Calculated properties

Q: What does PET-OMat-S (machine-learned potential) give for a Cu2Hf(11-20) slab (No. 191) (d_slab = 10.6 Å)?
A: The specific surface energy is 1.7 J/m².

Q: What does PBEsol give for an AgAl6Cu2Ni(010) slab (No. 8) (d_slab = 4.1 Å)?
A: The specific surface energy is 1.3 J/m².